| formula | symmetry | system | functional | remark | result |
|---|---|---|---|---|---|
| CaSnO3 | Pnma | V on Sn's site | r²SCAN with HSE06 band edges | - | number of unpaired electrons (q = +1) 0.00; number of unpaired electrons (q = 0) 1; number of unpaired electrons (q = -1) 2 |
| columbite-type V2MgO6 | - | Si-on-vanadium substitution | r²SCAN with HSE06 band edges | further charges may be stable | number of unpaired electrons (q = +2) 1; number of unpaired electrons (q = 0) 1; number of unpaired electrons (q = -1) 0.00 |
| orthorhombic MgGeN2 | Pna21 | interstitial Ge | r²SCAN with HSE06 band edges | - | number of unpaired electrons (q = +4) 0.00; number of unpaired electrons (q = +3) 1; number of unpaired electrons (q = +2) 0.00; number of unpaired electrons (q = 0) 0.00; number of unpaired electrons (q = -1) 1 |
| K3BAs2 | #15 | Ge-on-As substitution | r²SCAN+rVV10 with HSE06 band edges | further charges may be stable | number of unpaired electrons (q = 0) 1; number of unpaired electrons (q = -1) 0.00 |
| Ca3SrGe2 | #26 | Sr vacancy | r²SCAN with HSE06 band edges | further charges may be stable | number of unpaired electrons (q = +1) 1; number of unpaired electrons (q = -2) 0.00 |
| HfS3 | #11 | As-on-S substitution, on the 2e position, fractional coordinates 0.03, 0.25, 0.83 | r²SCAN+rVV10 with HSE06 band edges | - | number of unpaired electrons (q = +3) 0.00; number of unpaired electrons (q = +2) 1; number of unpaired electrons (q = +1) 0.00; number of unpaired electrons (q = 0) 1; number of unpaired electrons (q = -1) 0.00 |
| AgLaSrSe2S | #63 | Fe-on-La substitution | r²SCAN+rVV10 with HSE06 band edges | - | number of unpaired electrons (q = +1) 4; number of unpaired electrons (q = 0) 5; number of unpaired electrons (q = -1) 4; number of unpaired electrons (q = -2) 3 |
| Sr2PO3N | #62 | Sr self-interstitial | r²SCAN with HSE06 band edges | further charges may be stable | number of unpaired electrons (q = +2) 0.00; number of unpaired electrons (q = +1) 1; number of unpaired electrons (q = 0) 0.00 |
| Mg5Se4S | #71 | Mg vacancy, Wyck. 2a, frac. coords. 0 0 0 | r²SCAN with HSE06 band edges | further charges may be stable | number of unpaired electrons (q = +2) 0.00; number of unpaired electrons (q = -1) 1; number of unpaired electrons (q = -2) 0.00 |
| MoMgTeO6 | #18 | F-on-O substitution, Wyckoff position 4c at (0.22, 0.67, 0.11) | r²SCAN+rVV10 with HSE06 band edges | - | number of unpaired electrons (q = +1) 0.00; number of unpaired electrons (q = 0) 1; number of unpaired electrons (q = -1) 0.00 |
| BaS3 | #113 | As-on-S substitution, Wyckoff position 2c at (0, 0.5, 0.21) | r²SCAN+rVV10 with HSE06 band edges | - | number of unpaired electrons (q = +1) 0.00; number of unpaired electrons (q = 0) 1; number of unpaired electrons (q = -1) 0.00 |
| Cd4Se3S | #31 | Eu-on-Cd substitution, 4b site (0.24, 0.67, 0.0) | r²SCAN+rVV10 with HSE06 band edges | - | number of unpaired electrons (q = +1) 6; number of unpaired electrons (q = 0) 7 |
| NaYPO4F | #12 | Mg-on-Na substitution | r²SCAN with HSE06 band edges | - | number of unpaired electrons (q = +1) 0.00; number of unpaired electrons (q = 0) 1; number of unpaired electrons (q = -1) 0.00 |
| Ga4TiO8 | C2/m | Si on Ga's site, site 4i at 0.46 0 0.29 | r²SCAN with HSE06 band edges | further charges may be stable | number of unpaired electrons (q = +1) 0.00; number of unpaired electrons (q = 0) 1 |
| Mg3Te2Se | #9 | N-on-Se substitution | r²SCAN+rVV10 with HSE06 band edges | further charges may be stable | number of unpaired electrons (q = 0) 1; number of unpaired electrons (q = -1) 0.00 |
| CdCu2GeSe3S | #8 | Sb-on-Ge substitution | r²SCAN with HSE06 band edges | - | number of unpaired electrons (q = +1) 0.00; number of unpaired electrons (q = 0) 1 |